According to PBEsol, a (001) film of VMo (about 12 Å thick ({100} on the underlying cubic axes)) has a lattice parameter a of 3.042 Å, a mean nearest-neighbour (NN) spacing of 2.581 Å and a thickness between the outermost atoms of 10.28 Å.
According to r2SCAN, the (110) face of RhSn4 (I4_1/acd) (slab thickness = 4.4 Å) has a calculated electronic band gap of 0.00 eV.